Calculated properties

Q: What does LDA give for a (10-11) slab of Ca$_{4}$Ga$_{2}$Al [R-3m, No. 166] (8.7 Å thick film)?
A: The E$_{vac}$ − E$_{F}$ is 3.05 eV.

Task: estimate the LDA result for a magnesium-on-tin substitution in D019 Ti$_{3}$Sn (on 1 of 6 sublattice sites).
Answer: substitution energy E$_{sub}$ 1.93 eV

Task: estimate the HISS result for a platinum-on-rhodium substitution in Rh$_{2}$In$_{9}$ [P2$_{1}$/c, No. 14] (on 1 of 8 sublattice sites).
Answer: near-Fermi-level density of states (DOS, window half-width ≈ 0.4 eV) 0.249 states/eV per atom

Q: What does r²SCAN give for MnFeCu$_{4}$Ga$_{6}$ [I4/mmm, No. 139] (remark: doubtful)?
A: The average volume per atom is 13.3 Å³/atom.

Task: estimate the WC result for an arsenic-on-tin substitution in SnTe$_{3}$ [P4/mmm, No. 123] (on 1 of 8 sublattice sites).
Answer: near-Fermi-level density of states (DOS, window half-width ≈ 0.4 eV) 0.462 states/eV per atom

Q: What does r²SCAN give for Ca$_{2}$PtPd [P4/mmm, No. 123]?
A: The near-Fermi-level density of states (DOS, window half-width ≈ 0.4 eV) is 0.280 states/eV per atom.

Q: What does r²SCAN give for a (10-11) slab of ZrCr$_{6}$Ge$_{6}$ [P6/mmm, No. 191] (7.6 Å thick film) (remark: doubtful)?
A: The near-Fermi-level density of states (DOS, window half-width ≈ 0.2 eV) is 0.621 states/eV per atom, the spin polarization near E$_{F}$ is 12.79 % and the maximum atom-resolved spin moment is 3.072 μB.

Q: What does rVV10 give for a (110) slab of Hf$_{3}$Si [I-4, No. 82] (7.6 Å thick film) (remark: doubtful: it includes the strain energy of another functional's geometry)?
A: The surface formation energy is 2.07 J/m^2.